Computed values

Formula & Space group & Theory & Volume [Å³/atom] \\
\hline
europium gallium tantalum oxide Eu₂GaTaO₆ & No. 14 & PBE & 12.5 \\
gadolinium manganese chloride Gd₂Mn₂Cl & No. 194 & r²SCAN+rVV10 & 22.2 \\
SrPdBi intermetallic & No. 62 & r2SCAN & 26.5 \\
cesium arsenide Cs₂As₃ & No. 167 & r²SCAN+rVV10 & 37.9 \\